Calculated properties

GaAl5P5As (Cm), +2% biaxial strain in the (001) plane, other dimensions held; GFN1-xTB (tight binding); energy relative to the unstrained cell: 8.200 meV/atom; mean in-plane stress, positive in tension: 2.925 GPa
Mg3BN3 (magnesium boronitride) (P4/mmm, #123), (001) in-plane biaxial strain of +2%, no out-of-plane cell relaxation; DFT (PBEsol); energy relative to the unstrained cell: 7.336 meV/atom; mean in-plane stress, positive in tension: 5.342 GPa
infinite-layer CaCuO2, under uniaxial strain of -1.5% in the [110] direction; PET-MAD-S 1.6 (machine-learned potential); energy relative to the unstrained cell: 2.814 meV/atom; uniaxial stress, positive in tension: -5.161 GPa
KGaSnS4 (potassium gallium tin sulfide) (I-4, #82), (001) in-plane biaxial strain of +1.5%, no out-of-plane cell relaxation; DFT-LDA; energy relative to the unstrained cell: 2.107 meV/atom; mean in-plane stress, positive in tension: 0.843 GPa
Sb2O3 (diantimony trioxide) (P2_1/c, #14), under biaxial strain of -1.2% in the (010) plane; rVV10; energy relative to the unstrained cell: 1.599 meV/atom; mean in-plane stress, positive in tension: -1.258 GPa
Ag2ScBO4 (I-4, #82), strained +1.2% in shear between [100] and [001]; r2SCAN meta-GGA; energy relative to the unstrained cell: 0.077 meV/atom; shear stress: 0.173 GPa
intermetallic LiTiRhPb (F-43m, #216), under uniaxial strain of -0.5% in the [001] direction; PET-OMat-S (machine-learned potential); energy relative to the unstrained cell: 0.105 meV/atom; uniaxial stress, positive in tension: -0.389 GPa
BaCaZnTe3 (barium calcium zinc telluride) (Cmcm, #63), strained +2.25% in shear between [001] and [100]; PET-OMat-S (machine-learned potential); energy relative to the unstrained cell: 0.931 meV/atom; shear stress: 0.385 GPa
wurtzite InP (P63mc), +1.5% uniaxial strain along [1-100], other dimensions held; Vashishta (force field); energy relative to the unstrained cell: 1.876 meV/atom; uniaxial stress, positive in tension: 1.535 GPa
Mn6N (manganese nitride) (P-31m, #162), under biaxial strain of +1.6% in the (0001) plane; SevenNet-l3i5 (machine-learned potential); energy relative to the unstrained cell: 4.029 meV/atom; mean in-plane stress, positive in tension: 4.204 GPa
Ga3AlPSb3 (Cm, #8), under biaxial strain of -1% in the (010) plane; r2SCAN meta-GGA; energy relative to the unstrained cell: 2.226 meV/atom; mean in-plane stress, positive in tension: -1.351 GPa
K2NiF4-type calcium orthosilicate, under uniaxial strain of +2.4% in the [110] direction; r2SCAN+D4; energy relative to the unstrained cell: 5.563 meV/atom; uniaxial stress, positive in tension: 6.905 GPa
alpha-Al4SiC4, under uniaxial strain of +1% in the [1-100] direction; MS2; energy relative to the unstrained cell: 1.106 meV/atom; uniaxial stress, positive in tension: 3.270 GPa
intermetallic Au3Ag2 (C2/m, #12), under biaxial strain of -2.4% in the (001) plane; DFT (PBEsol) (remark: doubtful); energy relative to the unstrained cell: 7.759 meV/atom
Al2BP2As (P3m1, #156), under biaxial strain of -1% in the (10-10) plane; r2SCAN meta-GGA; energy relative to the unstrained cell: 2.606 meV/atom; mean in-plane stress, positive in tension: -2.272 GPa
Ga2BAs3 (I-4m2, #119), under biaxial strain of +1.5% in the (001) plane; r2SCAN meta-GGA; energy relative to the unstrained cell: 4.272 meV/atom; mean in-plane stress, positive in tension: 2.275 GPa
AgHg2InSe4 (silver mercury indium selenide) (I-42m, #121), (001) in-plane biaxial strain of -3%, no out-of-plane cell relaxation; SCAN+rVV10; energy relative to the unstrained cell: 20.01 meV/atom; mean in-plane stress, positive in tension: -3.928 GPa
Mg2Si (dimagnesium silicide) (Fm-3m, #225), under biaxial strain of +2% in the (110) plane; WC; energy relative to the unstrained cell: 6.496 meV/atom; mean in-plane stress, positive in tension: 2.416 GPa
Li2O (dilithium oxide) (Fm-3m, #225), strained +6.75% in shear between [001] and [110]; DFT-LDA; energy relative to the unstrained cell: 7.280 meV/atom; shear stress: 4.516 GPa
BaSrMo2O8 (barium strontium molybdenum oxide) (Pm, #6), (100) in-plane biaxial strain of +1.6%, no out-of-plane cell relaxation; DFT (PBEsol); energy relative to the unstrained cell: 2.679 meV/atom; mean in-plane stress, positive in tension: 1.612 GPa
low cristobalite (silicon(IV) oxide), under biaxial strain of +1% in the (100) plane; r2SCAN meta-GGA; energy relative to the unstrained cell: -0.001 meV/atom; mean in-plane stress, positive in tension: 0.412 GPa
Mg2ZnO3 (I4/mmm), -1.6% uniaxial strain along [001]; DFT (PBEsol); energy relative to the unstrained cell: 1.922 meV/atom; uniaxial stress, positive in tension: -3.807 GPa
GaAlS2Se (Cm, #8), under uniaxial strain of +1.2% in the [010] direction; DFT (PBEsol); energy relative to the unstrained cell: 0.836 meV/atom; uniaxial stress, positive in tension: 1.062 GPa
BaCaS2 (barium calcium sulfide) (R-3m, #166), (0001) in-plane biaxial strain of +1.6%, no out-of-plane cell relaxation; WC; energy relative to the unstrained cell: 5.043 meV/atom; mean in-plane stress, positive in tension: 1.793 GPa